| Formula | Case | Method | Remark | Result |
|---|---|---|---|---|
| an O vacancy with added F near the interface of amorphous ZrO2 on amorphous Al2O3 | 0.9 Å into the amorphous Al2O3 from interface 1 | HISS | one site in one model; the glass itself may hold the carrier; the same calculation in HSE06 missed its lab check | thermodynamic charge-state transition energy (+1/0) measured from the valence band top of amorphous ZrO2 5.40 eV |
| vacant O site near the boundary between non-crystalline ZrO2 and non-crystalline SiO2 | at a depth of 0.3 Å in amorphous ZrO2 from interface 1 | DFT (r2SCAN) | one site in one model; a metastable level in HSE06; a lower structure may be missing; the same calculation in HSE06 missed its lab check | thermodynamic charge-state transition energy (+2/+1) measured from the valence band top of amorphous ZrO2 3.28 eV |